DFT results

compound & space group & functional & result \\
\hline
AuTe2F & Cm & r2SCAN+rVV10 & N(EF) 0.033 per eV per atom \\
CoIr2 & Cmcm & DFT (r2SCAN) & smallest cobalt–cobalt separation d_min 2.58 Å; shortest Co–Ir bond length 2.61 Å; smallest iridium–iridium separation d_min 2.63 Å \\
monoclinic FeCuLa2O6 & C2/m & DFT (r2SCAN) & average spin moment per Cu atom including induced moments 1.27 μ_B; average spin moment per Fe atom including induced moments 4.26 μ_B \\
hexagonal W3InO9 & P6mm & r2SCAN+U & daylight transmission at 10 nm thickness 88 %; bandwidth of hyperbolic dispersion 0.41 eV; average imaginary part of the interband relative permittivity (800–2500 nm) 0.49 \\
orthorhombic zinc selenite & Pbca & DFT (r2SCAN) & second-order elastic constant C44 12.2 GPa; second-order elastic constant C55 24.4 GPa; second-order elastic constant C66 53.7 GPa \\
La2Rh4SnGe3 & P-4m2 & DFT (r2SCAN) & unscreened plasma energy of the conduction electrons 3.99 eV; minimum unscreened ħω_p over polarizations 2.59 eV; lowest plasmon excitation energy 14.61 eV; localised surface plasmon Q factor (−ε1/ε2) for 633 nm light 0.06; fraction of incident sunlight absorbed by an opaque specimen 43 %; daylight transmission at 10 nm thickness 33 % \\
tetragonal Ni3Hf2 & I4/mmm & DFT (r2SCAN) & ωp 3.70 eV; rms band velocity at the Fermi level 3.97 ×10⁵ m/s; resistivity–mean free path product (ρλ) 15.2 ×10⁻¹⁶ Ω m²; plasma frequency along the direction where it is lowest 2.94 eV; largest principal plasma frequency 4.03 eV; ρ0λ along the best axis 12.7 ×10⁻¹⁶ Ω m² \\
orthorhombic InBi3Te6 & Cmc21 & r2SCAN+rVV10 & ΔHf -0.19 eV atom⁻¹ \\
cubic Pd4Ni3SrO12 & Im-3 & r2SCAN+U & imaginary dielectric function ε2 (interband only) at 0.5 eV 3.1; imaginary dielectric function ε2 (interband only) at 0.75 eV 5.3; imaginary dielectric function ε2 (interband only) at 1 eV 6.5; imaginary dielectric function ε2 (interband only) at 1.25 eV 11; imaginary dielectric function ε2 (interband only) at 1.5 eV 12; imaginary dielectric function ε2 (interband only) at 2 eV 12 \\
orthorhombic AlScB4 & Cmmm & DFT (r2SCAN) & CIE L* 74; CIELAB a* 3; b* value 2; CIELAB chroma 4 \\
La2FeAgN & P4/mmm & DFT (r2SCAN) & bulk modulus K 87 GPa \\
Tl2Co(H2P2O7)2·2H2O & P-1 & r2SCAN+U & net magnetization 0.10 μ_B/atom \\